DFT results

Crystal & Symmetry & Case & Method & Remark & Result \\
\hline
HgBe2Zn2STe4 & P1 & - & DFT (PBEsol) & - & me* 0.14 m_0 \\
PtNi2Ge4 & R-3m & +2.4% equibiaxial strain in (0001) & optPBE-vdW & - & V/N 16.7 Å³ per atom \\
ordered Zr0.5Ti2.5S4 & Cmmm & uniaxially strained by -1.5% along [001] & DFT (PBEsol) & doubtful & energy relative to the unstrained structure 1.939 meV/atom \\
Nb3Co2NiSi3 & P3m1 & -1% uniaxial strain along [0001] & DFT-LDA & - & density of electronic states g(E) within roughly 0.2 eV on either side of the Fermi level 0.493 states/eV per atom \\